First-principles data

Task: estimate the transition-state theory with Eckart tunneling on r²SCAN-D4//ωB97X-D3(BJ) result for the gas-phase reaction Hf(MeCp)2(CH3)2 + Si(NH2)4 → Hf(NHSi(NH2)3)(MeCp)(CH3)2 + MeCpH (second reactant: a molecular model of an amino group; surface modeled: silicon nitride; MeCpH: 1-methylcyclopentadiene) (remark: not checked against measurements; another of the model's groups binds in the highest saddle, which may lie too low).
Answer: log₁₀ of the second-order rate constant (cm³ molecule⁻¹ s⁻¹) in the infinite-pressure limit at 100 °C -26.2, log₁₀ of the second-order rate constant (cm³ molecule⁻¹ s⁻¹) in the infinite-pressure limit at 200 °C -24.2, log₁₀ of the second-order rate constant (cm³ molecule⁻¹ s⁻¹) in the infinite-pressure limit at 300 °C -22.8 and log₁₀ of the second-order rate constant (cm³ molecule⁻¹ s⁻¹) in the infinite-pressure limit at 400 °C -21.8

Q: What does transition-state theory with Eckart tunneling on r²SCAN-D4//ωB97X-D3(BJ) (ωB97X-V for some structures) give for the gas-phase reaction MoOF4 + SiF(OH)(OSiH3)2 → MoO(OSiF(OSiH3)2)F3 + HF (second reactant: a molecular model of a silanol beside a fluoride; surface modeled: silica) (remark: not checked against measurements)?
A: The log₁₀ of the second-order rate constant (cm³ molecule⁻¹ s⁻¹) in the infinite-pressure limit at 100 °C is -17.6, the log₁₀ of the second-order rate constant (cm³ molecule⁻¹ s⁻¹) in the infinite-pressure limit at 200 °C is -17.4, the log₁₀ of the second-order rate constant (cm³ molecule⁻¹ s⁻¹) in the infinite-pressure limit at 300 °C is -17.2 and the log₁₀ of the second-order rate constant (cm³ molecule⁻¹ s⁻¹) in the infinite-pressure limit at 400 °C is -17.0.

Q: What does transition-state theory with Eckart tunneling on PBE0-D3(BJ)//ωB97X-D3(BJ) give for In(CH3)3 + OH → In(CH2)(CH3)2 + H2O (abstraction, gas phase) (remark: in ωB97M-V at 300 °C it's limited by collisions, so only an upper bound; overstated, as the saddle lies below the reactants)?
A: The log₁₀ of the second-order rate constant (cm³ molecule⁻¹ s⁻¹) in the infinite-pressure limit at 100 °C is -9.2, the log₁₀ of the second-order rate constant (cm³ molecule⁻¹ s⁻¹) in the infinite-pressure limit at 200 °C is -9.2, the log₁₀ of the second-order rate constant (cm³ molecule⁻¹ s⁻¹) in the infinite-pressure limit at 300 °C is -9.2 and the log₁₀ of the second-order rate constant (cm³ molecule⁻¹ s⁻¹) in the infinite-pressure limit at 400 °C is -9.2.

Q: What does transition-state theory with Eckart tunneling on PBE0-D3(BJ)//ωB97X-D3(BJ) give for the gas-phase reaction In(CH3)3 + HCl → In(CH3)2Cl + CH4 (remark: the same calculation in ωB97M-V missed its lab check on rates)?
A: The log₁₀ of the second-order rate constant (cm³ molecule⁻¹ s⁻¹) in the infinite-pressure limit at 100 °C is -13.6, the log₁₀ of the second-order rate constant (cm³ molecule⁻¹ s⁻¹) in the infinite-pressure limit at 200 °C is -13.6, the log₁₀ of the second-order rate constant (cm³ molecule⁻¹ s⁻¹) in the infinite-pressure limit at 300 °C is -13.5 and the log₁₀ of the second-order rate constant (cm³ molecule⁻¹ s⁻¹) in the infinite-pressure limit at 400 °C is -13.5.

Task: estimate the transition-state theory with Eckart tunneling on PBE0-D3(BJ)//ωB97X-D3(BJ) result for the gas-phase abstraction Zn(CH3)2 + OH → Zn(CH2)(CH3) + H2O (remark: overstated, as the saddle lies below the reactants).
Answer: log₁₀ of the second-order rate constant (cm³ molecule⁻¹ s⁻¹) in the infinite-pressure limit at 100 °C -9.4, log₁₀ of the second-order rate constant (cm³ molecule⁻¹ s⁻¹) in the infinite-pressure limit at 200 °C -9.7, log₁₀ of the second-order rate constant (cm³ molecule⁻¹ s⁻¹) in the infinite-pressure limit at 300 °C -10.0 and log₁₀ of the second-order rate constant (cm³ molecule⁻¹ s⁻¹) in the infinite-pressure limit at 400 °C -10.1

Task: estimate the transition-state theory with Eckart tunneling on ωB97M-V//ωB97X-D3(BJ) result for the gas-phase reaction Si(CH3)2(N(CH3)2)2 + HOSiH2OSiH2OH → Si(CH3)2(N(CH3)2)(OSiH2OSiH2OH) + HN(CH3)2 (second reactant: a molecular model of a pair of neighbouring silanols; surface modeled: silica) (remark: not checked against measurements; a proton relay through the neighboring OH wasn't searched, and can be far lower; part of the path wasn't followed, so the barrier may be higher).
Answer: log₁₀ of the second-order rate constant (cm³ molecule⁻¹ s⁻¹) in the infinite-pressure limit at 100 °C -21.2, log₁₀ of the second-order rate constant (cm³ molecule⁻¹ s⁻¹) in the infinite-pressure limit at 200 °C -20.5, log₁₀ of the second-order rate constant (cm³ molecule⁻¹ s⁻¹) in the infinite-pressure limit at 300 °C -20.0 and log₁₀ of the second-order rate constant (cm³ molecule⁻¹ s⁻¹) in the infinite-pressure limit at 400 °C -19.6

Task: estimate the transition-state theory with Eckart tunneling on PBE0-D3(BJ)//ωB97X-D3(BJ) result for the gas-phase insertion SiHCl3 + SiF2 → SiHF2SiCl3 (remark: the same calculation in ωB97M-V missed its lab check on rates; may be far slower at low pressure).
Answer: log₁₀ of the second-order rate constant (cm³ molecule⁻¹ s⁻¹) in the infinite-pressure limit at 100 °C -28.0, log₁₀ of the second-order rate constant (cm³ molecule⁻¹ s⁻¹) in the infinite-pressure limit at 200 °C -25.1, log₁₀ of the second-order rate constant (cm³ molecule⁻¹ s⁻¹) in the infinite-pressure limit at 300 °C -23.2 and log₁₀ of the second-order rate constant (cm³ molecule⁻¹ s⁻¹) in the infinite-pressure limit at 400 °C -21.8

Task: estimate the transition-state theory with Eckart tunneling on ωB97M-V//ωB97X-D3(BJ) result for the gas-phase reaction Si(CH3)3(NHSi(CH3)3) + Si(OH)(NH2)3 → Si(CH3)3(OSi(NH2)3) + Si(CH3)3(NH2) (second reactant: a molecular model of a silanol on nitride; surface modeled: silicon nitride) (remark: not checked against measurements).
Answer: log₁₀ of the second-order rate constant (cm³ molecule⁻¹ s⁻¹) in the infinite-pressure limit at 100 °C -29.6, log₁₀ of the second-order rate constant (cm³ molecule⁻¹ s⁻¹) in the infinite-pressure limit at 200 °C -27.1, log₁₀ of the second-order rate constant (cm³ molecule⁻¹ s⁻¹) in the infinite-pressure limit at 300 °C -25.4 and log₁₀ of the second-order rate constant (cm³ molecule⁻¹ s⁻¹) in the infinite-pressure limit at 400 °C -24.2

Q: What does transition-state theory with Eckart tunneling on r²SCAN-D4//ωB97X-D3(BJ) give for the gas-phase oxidative addition of H2 to IrCl3 to form IrH2Cl3 (remark: the same calculation in ωB97M-V missed its lab check on rates; a lower saddle may exist; needs a change of spin, so may be far slower; overstated, as the saddle lies below the reactants; may be far slower at low pressure; strong spin-orbit coupling is left out)?
A: The log10(k_∞/cm³ molecule⁻¹ s⁻¹) at 100 °C on the triplet surface is -8.8, the log10(k_∞/cm³ molecule⁻¹ s⁻¹) at 200 °C on the triplet surface is -8.8, the log10(k_∞/cm³ molecule⁻¹ s⁻¹) at 300 °C on the triplet surface is -8.8 and the log10(k_∞/cm³ molecule⁻¹ s⁻¹) at 400 °C on the triplet surface is -8.9.

Task: estimate the transition-state theory with Eckart tunneling on PW6B95-D3(BJ)//ωB97X-D3(BJ) result for the gas-phase silylation GeCl4 + Si2H6 → GeCl3SiH3 + SiH3Cl (remark: not checked against measurements).
Answer: log₁₀ of the second-order rate constant (cm³ molecule⁻¹ s⁻¹) in the infinite-pressure limit at 100 °C -42.7, log₁₀ of the second-order rate constant (cm³ molecule⁻¹ s⁻¹) in the infinite-pressure limit at 200 °C -36.7, log₁₀ of the second-order rate constant (cm³ molecule⁻¹ s⁻¹) in the infinite-pressure limit at 300 °C -32.7 and log₁₀ of the second-order rate constant (cm³ molecule⁻¹ s⁻¹) in the infinite-pressure limit at 400 °C -29.8

Q: What does transition-state theory with Eckart tunneling on PBE0-D3(BJ)//ωB97X-D3(BJ) give for the gas-phase ligand exchange CrO2Cl2 + Al(CH3)3 → CrO2(CH3)Cl + Al(CH3)2Cl (remark: not checked against measurements)?
A: The log₁₀ of the second-order rate constant (cm³ molecule⁻¹ s⁻¹) in the infinite-pressure limit at 100 °C is -16.2, the log₁₀ of the second-order rate constant (cm³ molecule⁻¹ s⁻¹) in the infinite-pressure limit at 200 °C is -16.0, the log₁₀ of the second-order rate constant (cm³ molecule⁻¹ s⁻¹) in the infinite-pressure limit at 300 °C is -15.9 and the log₁₀ of the second-order rate constant (cm³ molecule⁻¹ s⁻¹) in the infinite-pressure limit at 400 °C is -15.8.

Task: estimate the transition-state theory with Eckart tunneling on ωB97M-V//ωB97X-D3(BJ) result for the gas-phase protolysis Pt(CH3)2(cod) + HI → Pt(CH3)(cod)I + CH4 (cod: 1,5-cyclooctadiene) (remark: this method missed its lab check on rates).
Answer: log₁₀ of the second-order rate constant (cm³ molecule⁻¹ s⁻¹) in the infinite-pressure limit at 100 °C -17.7, log₁₀ of the second-order rate constant (cm³ molecule⁻¹ s⁻¹) in the infinite-pressure limit at 200 °C -17.0, log₁₀ of the second-order rate constant (cm³ molecule⁻¹ s⁻¹) in the infinite-pressure limit at 300 °C -16.5 and log₁₀ of the second-order rate constant (cm³ molecule⁻¹ s⁻¹) in the infinite-pressure limit at 400 °C -16.1

Q: What does transition-state theory with Eckart tunneling on ωB97M-V//ωB97X-D3(BJ) give for the gas-phase ligand exchange WH2Cp2 + Zn(C2H5)2 → WH(C2H5)Cp2 + ZnH(C2H5) (remark: not checked against measurements; part of the path wasn't followed, so the barrier may be higher)?
A: The log₁₀ of the second-order rate constant (cm³ molecule⁻¹ s⁻¹) in the infinite-pressure limit at 100 °C is -34.1, the log₁₀ of the second-order rate constant (cm³ molecule⁻¹ s⁻¹) in the infinite-pressure limit at 200 °C is -30.3, the log₁₀ of the second-order rate constant (cm³ molecule⁻¹ s⁻¹) in the infinite-pressure limit at 300 °C is -27.8 and the log₁₀ of the second-order rate constant (cm³ molecule⁻¹ s⁻¹) in the infinite-pressure limit at 400 °C is -26.0.

Task: estimate the transition-state theory with Eckart tunneling on PBE0-D3(BJ)//ωB97X-D3(BJ) result for the gas-phase silylation Ir(acac)(cod) + SiH4 → Ir(SiH3)(cod) + Hacac (Hacac: acetylacetone (enol), acac: acetylacetonate, cod: 1,5-cyclooctadiene) (remark: not checked against measurements; in ωB97M-V at 300 °C it's limited by the products' separation, so only an upper bound).
Answer: log₁₀ of the second-order rate constant (cm³ molecule⁻¹ s⁻¹) in the infinite-pressure limit at 100 °C -26.7, log₁₀ of the second-order rate constant (cm³ molecule⁻¹ s⁻¹) in the infinite-pressure limit at 200 °C -22.3, log₁₀ of the second-order rate constant (cm³ molecule⁻¹ s⁻¹) in the infinite-pressure limit at 300 °C -19.5 and log₁₀ of the second-order rate constant (cm³ molecule⁻¹ s⁻¹) in the infinite-pressure limit at 400 °C -18.1

Task: estimate the transition-state theory with Eckart tunneling on r²SCAN-D4//ωB97X-D3(BJ) result for the gas-phase ligand exchange Rh(C2H4)2Cp + AlCl3 → Rh(C2H4)2Cl + AlCpCl2 (remark: not checked against measurements; in ωB97M-V at 300 °C it's limited by the products' separation, so only an upper bound; a lower saddle may exist).
Answer: log₁₀ of the second-order rate constant (cm³ molecule⁻¹ s⁻¹) in the infinite-pressure limit at 100 °C -27.6, log₁₀ of the second-order rate constant (cm³ molecule⁻¹ s⁻¹) in the infinite-pressure limit at 200 °C -23.5, log₁₀ of the second-order rate constant (cm³ molecule⁻¹ s⁻¹) in the infinite-pressure limit at 300 °C -20.8 and log₁₀ of the second-order rate constant (cm³ molecule⁻¹ s⁻¹) in the infinite-pressure limit at 400 °C -18.9

Q: What does transition-state theory with Eckart tunneling on PW6B95-D3(BJ)//ωB97X-D3(BJ) give for the gas-phase reaction Al(CH3)3 + HCl → Al(CH3)2Cl + CH4 (remark: the same calculation in ωB97M-V missed its lab check on rates; overstated, as the saddle lies below the reactants)?
A: The log₁₀ of the second-order rate constant (cm³ molecule⁻¹ s⁻¹) in the infinite-pressure limit at 100 °C is -12.6, the log₁₀ of the second-order rate constant (cm³ molecule⁻¹ s⁻¹) in the infinite-pressure limit at 200 °C is -12.6, the log₁₀ of the second-order rate constant (cm³ molecule⁻¹ s⁻¹) in the infinite-pressure limit at 300 °C is -12.6 and the log₁₀ of the second-order rate constant (cm³ molecule⁻¹ s⁻¹) in the infinite-pressure limit at 400 °C is -12.6.